DFT results

Task: estimate the OFR2 result for Pt5SnSb (P4/mmm) (at 3 GPa).
Answer: average DOS within approximately ±0.2 eV of the Fermi level 0.416 states/eV per atom

Task: estimate the PBEsol result for Ba2PtO2F2 (I4/mmm, #139).
Answer: average DOS within approximately ±0.2 eV of the Fermi level 0.429 states/eV per atom

Task: estimate the HSE03 result for Ba2Ag4InGe3 (P-4m2, #115).
Answer: average DOS within approximately ±0.2 eV of the Fermi level 0.438 states/eV per atom

Task: estimate the r2SCAN+SOC result for YPtSn (F-43m, #216).
Answer: average DOS within approximately ±0.2 eV of the Fermi level 0.950 states/eV per atom

Q: What does TPSS give for ZrTi2NbN4 (R3m)?
A: The average DOS within approximately ±0.2 eV of the Fermi level is 0.438 states/eV per atom.

Task: estimate the r2SCAN result for Ag2CuAl4 (R3m, #160) (remark: doubtful).
Answer: average DOS within approximately ±0.2 eV of the Fermi level 0.261 states/eV per atom

Task: estimate the r2SCAN result for RuPt2Ni2Co5 (P4mm).
Answer: average DOS within approximately ±0.2 eV of the Fermi level 0.865 states/eV per atom, spin polarisation near the Fermi level -58.44 % and largest local magnetic moment (spin contribution) 2.110 μB

Q: What does BLYP give for CoCd (P6/mmm) (spins up-up-down) (remark: doubtful)?
A: The average DOS within approximately ±0.2 eV of the Fermi level is 1.554 states/eV per atom and the spin polarisation near the Fermi level is -8.97 %.

Task: estimate the LDA result for Fe3NiSi4 (R3, #146).
Answer: average DOS within approximately ±0.2 eV of the Fermi level 0.669 states/eV per atom, spin polarisation near the Fermi level -34.76 % and largest local magnetic moment (spin contribution) 0.517 μB

Q: What does HSE06 give for Au4Ag4Ge (I4/mmm, #139)?
A: The average DOS within approximately ±0.2 eV of the Fermi level is 0.244 states/eV per atom.

Task: estimate the AM05 result for ZrCo3 (Pm-3m, #221) (at the lattice parameters of ZrIr3).
Answer: average DOS within approximately ±0.2 eV of the Fermi level 1.417 states/eV per atom, average band velocity magnitude at EF 2.031 10⁵ m/s, spin polarisation near the Fermi level -91.99 % and largest local magnetic moment (spin contribution) 1.102 μB

Q: What does HSE06 give for ThCuPO (P4/nmm, #129) (ε_biax = -2% in the (110) plane)?
A: The average DOS within approximately ±0.2 eV of the Fermi level is 0.019 states/eV per atom.

Q: What does HSE06 give for Co5Fe (Cmmm)?
A: The average DOS within approximately ±0.2 eV of the Fermi level is 0.320 states/eV per atom, the spin polarisation near the Fermi level is -30.46 % and the largest local magnetic moment (spin contribution) is 3.338 μB.

Task: estimate the r2SCAN+rVV10 result for Hf2ZrVN4 (Pmmm, #47).
Answer: average DOS within approximately ±0.2 eV of the Fermi level 0.270 states/eV per atom, spin polarisation near the Fermi level -4.56 % and largest local magnetic moment (spin contribution) 2.084 μB

Task: estimate the LDA result for Ta2MoFe (Fm-3m, #225).
Answer: average DOS within approximately ±0.2 eV of the Fermi level 0.511 states/eV per atom and average band velocity magnitude at EF 3.051 10⁵ m/s

Q: What does r2SCAN give for RuRh4Ni5 (P3m1) (+2.25% biaxial strain in the (0001) plane) (remark: doubtful)?
A: The average DOS within approximately ±0.2 eV of the Fermi level is 1.360 states/eV per atom.

Task: estimate the PBEsol result for YAu5Al2 (I4/mmm, #139).
Answer: average DOS within approximately ±0.2 eV of the Fermi level 0.400 states/eV per atom

Q: What does HLE17 give for Hf2Ti2In (Pmmm, #47) (ε_biax = +1% in the (001) plane)?
A: The average DOS within approximately ±0.2 eV of the Fermi level is 1.291 states/eV per atom.

Task: estimate the vdW-DF-cx result for FeCo2Pd (P4/mmm).
Answer: average DOS within approximately ±0.2 eV of the Fermi level 0.916 states/eV per atom, average band velocity magnitude at EF 3.410 10⁵ m/s, spin polarisation near the Fermi level -65.57 % and largest local magnetic moment (spin contribution) 2.731 μB

Q: What does r2SCAN+rVV10 give for MoTaS2Se2 (P-6m2) (+1.6% biaxial strain in the (0001) plane, other dimensions held)?
A: The average DOS within approximately ±0.2 eV of the Fermi level is 0.456 states/eV per atom.

Task: estimate the PBEsol result for inverse perovskite Sc3InN.
Answer: average DOS within approximately ±0.2 eV of the Fermi level 0.461 states/eV per atom, shear modulus (VRH average) 89.29 GPa, polycrystalline Young's modulus (Hill) 212.8 GPa, C11 234.3 GPa, C12 55.57 GPa and C44 89.25 GPa

Q: What does PBEsol+SOC give for SrCu (P6_3/mmc, #194)?
A: The average DOS within approximately ±0.2 eV of the Fermi level is 0.570 states/eV per atom.

Task: estimate the HSE06 result for MoCo4Ga3 (P4/mmm, #123) (remark: doubtful: a missing or small moment may come from starting with too little spin, or none).
Answer: average DOS within approximately ±0.2 eV of the Fermi level 0.188 states/eV per atom

Q: What does PBEsol give for Hf4MgGaN2 (P-6m2, #187)?
A: The average DOS within approximately ±0.2 eV of the Fermi level is 0.412 states/eV per atom.

Task: estimate the AM05 result for Sr2RhPtSi2 (P-4m2, #115).
Answer: average DOS within approximately ±0.2 eV of the Fermi level 0.417 states/eV per atom

Q: What does r2SCAN give for MnNbO3 (R-3c, #167) (NSP calculation)?
A: The average DOS within approximately ±0.2 eV of the Fermi level is 1.315 states/eV per atom and the ΔE vs. FM start is 3883 meV per Mn atom.

Task: estimate the v2-sregTM result for Ir5Ni (Amm2) (at 4 GPa).
Answer: average DOS within approximately ±0.2 eV of the Fermi level 1.339 states/eV per atom

Task: estimate the r2SCAN result for YPt2Ni (P4/mmm, #123).
Answer: average DOS within approximately ±0.2 eV of the Fermi level 0.621 states/eV per atom, average band velocity magnitude at EF 3.625 10⁵ m/s, spin polarisation near the Fermi level -63.59 %, shear modulus (VRH average) 73.20 GPa, polycrystalline Young's modulus (Hill) 191.6 GPa and C11 236.2 GPa

Task: estimate the PBEsol result for epsilon-Cu3Sn (Pmmn, #59).
Answer: average DOS within approximately ±0.2 eV of the Fermi level 0.266 states/eV per atom

Q: What does AM05 give for TiMnFe4 (F-43m, #216) (+2.25% shear, axes [001] and [110])?
A: The average DOS within approximately ±0.2 eV of the Fermi level is 0.861 states/eV per atom, the spin polarisation near the Fermi level is 17.63 % and the largest local magnetic moment (spin contribution) is 3.175 μB.

Task: estimate the PBEsol result for Nb5Pd2 (I4/mmm, #139).
Answer: average DOS within approximately ±0.2 eV of the Fermi level 0.894 states/eV per atom

Task: estimate the r2SCAN result for Ni3AuInBi (P-6m2, #187).
Answer: average DOS within approximately ±0.2 eV of the Fermi level 0.539 states/eV per atom